DFT results

monoclinic Pd₃Bi₂Se₂ [C2/m, No. 12] | PBE | DOS within ~0.4 eV of E_F 0.334 states/eV per atom
tetragonal PbVO₃ [P4mm, No. 99], no spin | WC | DOS within ~0.4 eV of E_F 0.357 states/eV per atom
LaB4 [P4/mbm] | LDA | DOS within ~0.4 eV of E_F 0.143 states/eV per atom
orthorhombic InAgO [Pma2, No. 28], +0.8% uniaxial strain along [010] | optB88-vdW | DOS within ~0.4 eV of E_F 0.150 states/eV per atom
trigonal ordered CuS₀.₅Se₀.₅ [P3m1, No. 156] | PBEsol | DOS within ~0.4 eV of E_F 0.345 states/eV per atom
Ruddlesden–Popper Sr₃V₂O₇, +1% uniaxial strain along [001] | PBEsol | DOS within ~0.4 eV of E_F 0.301 states/eV per atom | E_strained − E_unstrained 0.702 meV/atom | longitudinal stress in uniaxial tension (+) or compression (−) 2.205 GPa
triclinic SnSi₂ [P1, No. 1], on the lattice of GeSi2 | PBE | DOS within ~0.4 eV of E_F 0.085 states/eV per atom
rhombohedral Li₄MnCo₃O₈ [R3̄m, No. 166], -1% biaxial strain in the (0001) plane | PBEsol (remark: doubtful) | DOS within ~0.4 eV of E_F 0.293 states/eV per atom